Computed values

compound & case & method & remark & result \\
\hline
bare RuAl(110) surface & surface Ru atom (bonded to 6 Al and 4 Ru, and to 2 C of the adsorbate; 0.2 Å above the adsorbate-free surface's top heavy atom; one of 2 alike) beside intact adsorbed phenol, adsorption density 1.00 nm⁻² & RPBE ΔSCF on r2SCAN+rVV10 geometries & its lab check passed, but had no case like this & E_B(Ru 3d5/2) − E_B(substrate Ru 3d5/2) 0.21 eV \\
p(2×2) asymmetric-dimer phase of clean Si0.5Ge0.5(100) & Ru atom (in O3Ru; bonded to 3 O, and to Si and 2 Ge of the surface) of reacted RuO4 (split into ORu (on Ge and Si), 2 × O (on Ge and Si) and O (on Si)), adsorption density 0.82 nm⁻² & PBEsol ΔSCF on r2SCAN+rVV10 geometries & not checked against measurements; one random arrangement of the alloy; other products may be lower; less sure for a transition metal in a compound & XPS chemical shift of Ru 3d5/2 vs. Ru bonded to 4 O in RuO4(g) -10.45 eV \\
α-cristobalite SiO2(101) with 4.9 single silanols per nm² & Ru atom (in a molecule with no bond to the surface; bonded to 8 C) of intact adsorbed RuCpEt(CO)2, coverage 0.61 per nm² & HSE06 ΔSCF on r2SCAN+rVV10 geometries & not checked against measurements; less sure for a transition metal in a compound & core-level Ru 3d5/2 binding-energy shift (relative to Ru bonded to 8 C in gaseous RuCpEt(CO)2) 0.27 eV \\
hydroxylated alpha-phase Al2O3 (0001) with 15.3 × 10¹⁴ bridging OH groups per cm² & Ru atom (in a molecule with no bond to the surface; bonded to 7 C) of intact adsorbed tricarbonyl(1,3-cyclohexadiene)ruthenium, adsorption density 0.73 nm⁻² & HSE06 ΔSCF on r2SCAN+rVV10 geometries & not checked against measurements; less sure for a transition metal in a compound & core-level Ru 3d5/2 binding-energy shift (relative to Ru bonded to 7 C in gaseous Ru(chd)(CO)3) -0.85 eV \\